Simulation summary

At the LAK on r2SCAN geometries level, an O atom (bonded to 1 In and 2 Ga at 1.83 to 2.28 Å) in amorphous InGaZnO4 of low density (5.24 g/cm³) (defect-free, quenched sample 7) (remark: such values missed their lab check; a learned potential made the glass) shows a nuclear quadrupole coupling constant C_Q of ¹⁷O of -4.14 MHz.